Density: calculated and measured

zinc-blende BeSe. Calculations give 4.21 g/cm³ with PBE, 4.249 g/cm³ with r2SCAN and 4.317 g/cm³ with PBEsol. Measurements give 4.315 g/cm³ (sphalerite) and 4.32 g/cm³.

P4N4Br8 (P42/n). Calculations give 3.53 g/cm³ with r2SCAN+rVV10. Measurements give 3.439 g/cm³ (single crystal, X-ray).

alpha-HoSF. Calculations give 7.52 g/cm³ with r2SCAN, 7.623 g/cm³ with PBEsol and 7.4 g/cm³ with PBE. In the lab it is 7.46 g/cm³ (tetragonal PbFCl type, X-ray density).

NpSi2 (I41/amd). Calculations give 8.55 g/cm³ with r2SCAN and 9.22 g/cm³ with PBEsol. Experiment gives 9.03 g/cm³ (tetragonal, C_c (ThSi2 type), calculated from lattice constants, X-ray).

Sc2(SO4)3 (R-3). Calculations give 2.52 g/cm³ with r2SCAN. Experiment gives 2.579 g/cm³.

KNaCuSi4O10 (P-1). Calculations give 2.9 g/cm³ with r2SCAN and 2.91 g/cm³ with r2SCAN+U. In the lab it is 2.85 g/cm³ (litidionite, calculated from X-ray cell) and 2.75 g/cm³ (litidionite, triclinic).

La2Sb (I4/mmm). Calculations give 6.696 g/cm³ with r2SCAN, 6.72 g/cm³ with PBE and 7.048 g/cm³ with PBEsol. Measurements give 6.87 g/cm³ (298 K, X-ray density).

quartz-type GaPO4. Calculations give 3.55 g/cm³ with r2SCAN, 3.42 g/cm³ with HSE06 and 3.702 g/cm³ with LDA. Measurements give 3.567 g/cm³ (trigonal), 3.57 g/cm³ (α-quartz homeotype, single crystal, 298 K) and 3.54 g/cm³ (trigonal (quartz form), X-ray density).

SrY2S4 (Pnma). Calculations give 3.8 g/cm³ with r2SCANh, 3.84 g/cm³ with r2SCAN+rVV10 and 3.79 g/cm³ with r2SCAN. Experiment gives 3.82 g/cm³ (orthorhombic, X-ray density).

Zn5(NO3)2(OH)8·2H2O (C2/m). Calculations give 3.16 g/cm³ with r2SCAN+rVV10. In the lab it is 3.02 g/cm³ (single crystal, measured directly).

PtSe2 (P-3m1). Calculations give 8.4 g/cm³ with r2SCAN. In the lab it is 9.53 g/cm³.

SrHCl (P4/nmm). Calculations give 3.44 g/cm³ with PBE, 3.49 g/cm³ with HSE06 and 3.51 g/cm³ with r2SCAN. In the lab it is 3.48 g/cm³ (PbClF type, 298 K) and 3.52 g/cm³ (PbFCl type).

rhombohedral SbI3. Calculations give 5.01 g/cm³ with r2SCAN+D3(BJ), 5.07 g/cm³ with rev-vdW-DF2 and 5.07 g/cm³ with r2SCAN+rVV10. In the lab it is 5.01 g/cm³ (trigonal, 298 K), 4.917 g/cm³ (hexagonal, 290 K), 4.85 g/cm³ (hexagonal, 297 K) and 4.92 g/cm³ (rhombohedral, 298 K).

CaAl2SiO6 (C2/c). Calculations give 2.68 g/cm³ with r2SCAN. Experiment gives 3.435 g/cm³ (diopside type, 298 K, X-ray), 3.43 g/cm³ (CaTs pyroxene, monoclinic), 3.438 g/cm³ (Ca-Tschermaks (clinopyroxene), X-ray density) and 3.36 g/cm³ (pyroxene).

rhombohedral Al4C3 (R-3m). Calculations give 2.93 g/cm³ with PBE, 3.048 g/cm³ with LDA and 2.99 g/cm³ with PBE0. Measurements give 2.95 g/cm³ (hexagonal, 298 K), 2.99 g/cm³ (hexagonal) and 3 g/cm³ (X-ray density, X-ray diffraction).

kalsilite (KAlSiO4) (P63). Calculations give 2.503 g/cm³ with PBE, 2.58 g/cm³ with HSE06 and 2.588 g/cm³ with PBEsol. Measurements give 2.61 g/cm³ (kalsilite) and 2.625 g/cm³ (kalsilite, natural mineral, 2.1% Na2O, 1.6% Fe2O3).